Computed values

Task: estimate the GGA-PBEsol result for Sr2CdBi2 (Cmc21) (constrained to the Sr2MgBi2 lattice).
Answer: min. optical phonon freq. at Γ (imag. as negative) 39.10 cm^-1

Task: estimate the HSE result for Cs5H3F2 (C2/m) (+2.4% biaxial strain in the (001) plane, other dimensions held).
Answer: computed energy gap 3.90 eV

Task: estimate the r²SCAN result for LaNiIn2Si (Imm2) (constrained to the LaPdIn2Si lattice) (remark: without LO-TO splitting).
Answer: top zone-centre optical mode 297 cm^-1

Q: What does PET-OMat-S (machine-learned potential) give for TiMoSi (P4/nmm)?
A: The atomic volume is 15.6 Å³ per atom.